Simulation summary

r²SCAN gives the (010) surface of FePd6Au5 (Cmmm) (17.9 Å thick layer) a surface formation energy of 1.3 J/m².
r²SCAN+SOC predicts that a neutral Sn monovacancy (V_Sn) (site 3 of 3) in Ba2AgZn3Sn4 (P-4m2) (30-atom simulation cell, with respect to the elemental phases) has an energy of formation of 1.9 eV.